Simulation summary

Crystal; Symmetry; Theory; Result
PrIr2B2; Fddd; r²SCAN; "electrons per atom (filled shells, Pr 5d) 2.0; band centre from the Fermi level (filled shells, Pr 5d) -3.26 eV; electrons per atom (filled shells, Ir 5d) 7.8; band centre from the Fermi level (filled shells, Ir 5d) -4.08 eV; electrons per atom (filled shells, B 2p) 2.5; band centre from the Fermi level (filled shells, B 2p) -4.50 eV"
tetragonal Zn5AgPd4; P4/mmm, No. 123; r²SCAN; "electrons per atom (filled shells, Pd 4d) 9.6; band centre from the Fermi level (filled shells, Pd 4d) -3.40 eV; electrons per atom (filled shells, Ag 4d) 9.9; band centre from the Fermi level (filled shells, Ag 4d) -5.42 eV; electrons per atom (filled shells, Zn 3d) 10; band centre from the Fermi level (filled shells, Zn 3d) -7.61 eV"
KNaUF6; P-3; r2SCAN+U; "electrons per atom (filled shells, F 2p) 5.6; band centre from the valence band top (filled shells, F 2p) -4.30 eV"
orthorhombic NiLa2O3F2; Cccm, No. 66; r2SCAN+U; "electrons per atom (filled shells, La 5d) 1.1; band centre from the valence band top (filled shells, La 5d) -3.05 eV; electrons per atom (filled shells, La 4f) 0.2; band centre from the valence band top (filled shells, La 4f) -2.05 eV; electrons per atom (filled shells, Ni 3d) 8.2; band centre from the valence band top (filled shells, Ni 3d) -3.02 eV"
monoclinic BeZr2As; P21/m, No. 11; r²SCAN; "electrons per atom (filled shells, Zr 4d) 3.1; band centre from the Fermi level (filled shells, Zr 4d) -1.86 eV; electrons per atom (filled shells, As 4s) 1.3; band centre from the Fermi level (filled shells, As 4s) -12.24 eV; electrons per atom (filled shells, As 4p) 3.5; band centre from the Fermi level (filled shells, As 4p) -4.37 eV"
monoclinic PmO2H; P21/m, No. 11; r²SCAN; "electrons per atom (filled shells, Pm 5d) 1.2; band centre from the valence band top (filled shells, Pm 5d) -2.08 eV; electrons per atom (filled shells, O 2p) 4.9; band centre from the valence band top (filled shells, O 2p) -1.92 eV; electrons per atom (filled shells, H 1s) 0.3; band centre from the valence band top (filled shells, H 1s) -5.67 eV"
triclinic SnRhF6; P-1, No. 2; r²SCAN; "electrons per atom (filled shells, F 2p) 5.6; band centre from the valence band top (filled shells, F 2p) -5.25 eV"
monoclinic Fe4Cu2CaBa4F28; C2, No. 5; r2SCAN+U; "electrons per atom (filled shells, F 2p) 5.7; band centre from the valence band top (filled shells, F 2p) -2.71 eV"